How well do first-principles methods describe NdIr2Ge2 (P4/nmm)?

Lattice constant a: calculated: PBEsol 4.199 Å | expt.: 4.222 Å (CaBe2Ge2 type)
Lattice constant c: calculated: PBEsol 10.07 Å | expt.: 10.032 Å (CaBe2Ge2 type)